First-principles data

rev-vdW-DF2 run on subsurface F interstitial at the Si-terminated (112) surface of tetragonal WSi2, 1.2 F atoms/nm², lowest-energy site within 2.15 Å below the surface finished: F local vibrational mode (LVM) frequency, lowest of three, host frozen = 237 1/cm, F vibrational frequency (second highest of three modes, frozen lattice) = 312 1/cm, wavenumber ν̃ of the highest of three localised fluorine vibrations in a static lattice = 437 1/cm
rev-vdW-DF2 run on subsurface F_i in Ir(111), F adlayer at 10.3 at./nm² (6 at./cell), most weakly held atom buried at its energetically preferred site 2.15–4.3 Å down, rest of the layer still on the surface finished: F local vibrational mode (LVM) frequency, lowest of three, host frozen = 400 1/cm, F vibrational frequency (second highest of three modes, frozen lattice) = 409 1/cm, wavenumber ν̃ of the highest of three localised fluorine vibrations in a static lattice = 513 1/cm